When tetragonal GeHfO8Si2 (I-4m2) is calculated with r²SCAN, the conduction-band effective mass is 0.41 m_0. We ran SevenNet-0+D3(BJ) (machine-learned potential) on monoclinic Ga3In3S2Se4 (Cm) (-1.5% biaxial strain in the (001) plane) and found that its atomic volume is 26 Å3/atom.